{"compound": "Cl-passivated Si(111)", "system": "reaction P(SiH3)3(g) + Cl* → P(SiH3)2* + SiH3Cl(g) (exchange with a surface group; the two bonds swap partners) at a surface Si atom, periodic cell with a 1.15 nm² cross section", "method": "r2SCAN+rVV10", "transition-state shift in the cell's outward dipole with respect to the surface before the reaction step [e Å]": 0.07, "Hirshfeld net atomic charge of the reacting chlorine in the activated complex [e]": -0.20, "Hirshfeld net atomic charge of the reacting phosphorus in the activated complex [e]": -0.01, "change in outward dipole moment per cell from the pre-reaction to the post-reaction surface (any gaseous product removed) [e Å]": 0.16}
{"compound": "Ge(110), with one H on each top Ge atom", "system": "etch step (*Ge)(*GeH)2GeH + HBr(g) → (*Ge)(*GeH)GeHBr + *GeH2 (HBr breaking the Ge-Ge chain bond), 1.36 nm² cell", "method": "r2SCAN+rVV10", "difference in outward supercell dipole between the transition state and the starting surface (TS minus surface) [e Å]": -0.77, "Hirshfeld (stockholder) charge of the reacting bromine atom in the activated complex [e]": -0.34, "Hirshfeld (stockholder) charge of the reacting hydrogen atom in the activated complex [e]": -0.05, "change in outward dipole moment per cell from the initial surface to the adsorbed products [e Å]": -0.20}
{"compound": "α-quartz SiO2(0001) surface with 9.7 F atoms/nm²", "system": "etch step (*O)2SiF2 + COF2(g) → (*O)SiF3 + *OCOF (COF2 breaking the Si-O back bond), periodic slab with a lateral area of 1.44 nm²", "method": "r2SCAN+rVV10", "change in outward dipole moment per cell from the initial surface to the adsorbed products [e Å]": -0.11}
{"compound": "hydrogen-passivated Si0.5Ge0.5(100)-2×1 surface with a single H bonded to every dimer atom", "system": "etch step (*Ge)2(*GeH)Si(OH) + H2O(g) → (*Ge)2Si(OH)2 + *GeH2 (H2O breaking the Si-Ge dimer bond), 1.22 nm² slab cell, reaction at the Si with starting bonds of 1.66 Å to O and 2.39, 2.39 and 2.46 Å to Ge, of which the 2.46 Å one is cleaved", "method": "r2SCAN+rVV10", "remark": "one random arrangement of the alloy", "difference in outward supercell dipole between the transition state and the starting surface (TS minus surface) [e Å]": 0.23, "Hirshfeld (stockholder) charge of the reacting germanium atom in the activated complex [e]": -0.06, "Hirshfeld (stockholder) charge of the reacting silicon atom in the activated complex [e]": 0.25, "Hirshfeld (stockholder) charge of the reacting oxygen atom in the activated complex [e]": -0.13, "Hirshfeld (stockholder) charge of the reacting hydrogen atom in the activated complex [e]": 0.14, "change in outward dipole moment per cell from the initial surface to the adsorbed products [e Å]": -0.04}
{"compound": "(10-10) surface of AlN with one NH2 group on each outermost aluminum atom and one hydrogen atom on each outermost nitrogen atom", "system": "reaction N-AlMe(OiPr)* + NH2 → N-AlMe(OCMe2)* + NH3 (hydrogen abstraction by a radical; following N-H* + AlMe2(OiPr) → N-AlMe(OiPr)* + CH4; the grafted Al is bonded to one N and one NH2 of the surface), periodic cell with a 0.93 nm² cross section", "method": "r2SCAN+rVV10", "change in outward dipole moment per cell from the pre-reaction to the post-reaction surface (any gaseous product removed) [e Å]": -0.08}
{"compound": "a-Si3N4 surface at coverages of 4.3 nm⁻² for NH2 and 4.3 nm⁻² for NH", "system": "etch step (*N)3Si(NH2) + HF(g) → (*N)2SiF(NH2) + *NH (HF breaking the Si-N back bond), initial d(Si-N) = 1.72, 1.75, 1.77, 1.77 Å at the reacting Si, 1.77 Å bond broken, cell area 1.16 nm²", "method": "r2SCAN+rVV10", "remark": "its edge-sharing tetrahedra may be unusually reactive; one patch of a glass that a learned potential made; one site of one small amorphous model; the surface is metastable, as it has a lower form", "change in outward dipole moment per cell from the initial surface to the adsorbed products [e Å]": -0.14}
{"compound": "4H-SiC(0001) slab whose top-layer Si atoms are each capped with a single H", "system": "etch step (*C)3SiH + HCl(g) → (*C)2SiHCl + *CH (HCl breaking the Si-C back bond), periodic slab with a lateral area of 0.98 nm²", "method": "r2SCAN+rVV10", "remark": "on the hexagonally stacked one of this polytype's two terraces", "change in outward dipole moment per cell from the initial surface to the adsorbed products [e Å]": -0.04}
{"compound": "hydroxylated MgO(111), with 13.1 bridging OH per nm²", "system": "etch step *Mg + *OH + HCl(g) → *Mg-Cl + H2O(g) (HCl turning OH into H2O), periodic slab with a lateral area of 0.91 nm²", "method": "r2SCAN+rVV10", "remark": "the saddle covers only a later part of the step; the saddle may be that of another motion", "difference in outward supercell dipole between the transition state and the starting surface (TS minus surface) [e Å]": -1.33}
{"compound": "H-covered Si(110)", "system": "neutral Sb atom on Si's site, 1.25 nm² cell", "method": "r2SCAN+rVV10", "change in the cell's outward dipole (with Sb in the top atomic layer, from the slab with Sb in the sixth atomic layer) [e Å]": 0.49, "change in the cell's outward dipole (with Sb in the second atomic layer, from the slab with Sb in the sixth atomic layer) [e Å]": 0.38, "change in the cell's outward dipole (with Sb in the third atomic layer, from the slab with Sb in the sixth atomic layer) [e Å]": 0.25, "change in the cell's outward dipole (with Sb in the fourth atomic layer, from the slab with Sb in the sixth atomic layer) [e Å]": 0.15, "change in the cell's outward dipole (with Sb in the top atomic layer, without that site's H, from the slab with Sb in the sixth atomic layer) [e Å]": 0.06}
{"compound": "clean (110) InP", "system": "reaction AsH2C(CH3)3(g) → AsHC(CH3)3* + H* (dissociative adsorption; AsHC(CH3)3 goes to the In atom and H to the P atom) at two bonded surface atoms (bare In and bare P), periodic cell with a 1.47 nm² cross section", "method": "r2SCAN+rVV10", "transition-state shift in the cell's outward dipole with respect to the surface before the reaction step [e Å]": 0.41, "change in the cell's outward dipole (with the products adsorbed, from the surface before the step) [e Å]": 0.15}